Simulation summary

Crystal, Symmetry, Theory, Result
Al2BiCa6, Immm, DFT-r2SCAN, 400–700 nm absorption cross section per volume of a sphere in water in the small-particle limit 27 μm²/μm³; 700–1350 nm absorption cross section per volume of a sphere in water in the small-particle limit 7.6 μm²/μm³
Ga4TbTi2, I4/mmm, DFT-r2SCAN, g(EF) 0.51 per eV per atom
Au6GeSn2, C2/m, DFT-r2SCAN, intraband plasma frequency 5.27 eV; √⟨v_F²⟩ 7.98 ×10⁵ m/s; ρλ 15.4 ×10⁻¹⁶ Ω m²; minimum plasma energy ħω_p 4.96 eV; max. plasma freq. 5.74 eV; product of bulk resistivity and mean free path (ρ0λ) along the optimal axis 13.8 ×10⁻¹⁶ Ω m²
Co2LaZn2, C2/m, DFT-r2SCAN, Zn 3d PDOS per atom integrated over occupied states 10; centre of gravity of the occupied Zn 3d states with respect to the Fermi energy -7.28 eV
IrLa2Pd3Sb4, P-4m2, DFT-r2SCAN, imaginary part of the interband dielectric function at 0.5 eV 61; imaginary part of the interband dielectric function at 0.75 eV 48; imaginary part of the interband dielectric function at 1 eV 28; imaginary part of the interband dielectric function at 1.25 eV 20; imaginary part of the interband dielectric function at 1.5 eV 15; imaginary part of the interband dielectric function at 2 eV 16
CGe2Mo2Y, P4/mmm, DFT-r2SCAN, Y 4d PDOS per atom integrated over occupied states 2.0; centre of gravity of the occupied Y 4d states with respect to the Fermi energy -3.16 eV; Mo 4d PDOS per atom integrated over occupied states 5.3; centre of gravity of the occupied Mo 4d states with respect to the Fermi energy -3.04 eV; Ge 4s PDOS per atom integrated over occupied states 1.3; centre of gravity of the occupied Ge 4s states with respect to the Fermi energy -9.70 eV
C10H10BiBr5N2, P-1, r2SCAN+rVV10, E(VB) − E(VB−1) 0.01 eV
CuRu2Zn9, P4/mmm, DFT-r2SCAN, g(EF) 0.38 per eV per atom
InYZr2, P4/mmm, DFT-r2SCAN, principal EFG component Vzz at the Y site 2.14 ×10²¹ V/m²; (Vxx − Vyy)/Vzz at the Y site 0.00; principal EFG component Vzz at the Zr site -1.55 ×10²¹ V/m²; (Vxx − Vyy)/Vzz at the Zr site 0.91; abs(CQ) for Zr 6.62 MHz; highest ν_NQR(Zr) 1.78 MHz
ClCoO4Tc, P-1, r2SCAN+U+rVV10, heat of formation -1.4 eV per atom
Rb2KZnBr5, I4/mcm, r2SCAN with spin–orbit coupling, r2SCAN band gap with spin-orbit coupling 4.16 eV
RbSnSbSe3, P21/m, r2SCAN+rVV10, ⟨q_Bader⟩(Rb) 0.81 e; ⟨q_Bader⟩(Sn) 0.71 e; ⟨q_Bader⟩(Sb) 1.07 e; ⟨q_Bader⟩(Se) -0.86 e